Simulation summary

| compound | case | theory | remark | thermodynamic charge-state transition energy (+1/0) measured from the valence band top of 4H-SiC [eV] |
|---|---|---|---|---|
| a Si dangling bond (backed by three C) with added O near the interface of SiO2 on the polar faces of 4H-SiC (model 3) | 0.7 Å into the 4H-SiC from interface 1, the Si face, (0001), of 4H-SiC against SiO2 | TASK | one site in one model; one charge is only metastable; a lower structure may be missing; the passivant also bonds to other atoms; the defect moves or rebonds away from this site; the same calculation in HSE06 missed its lab check | -0.89 |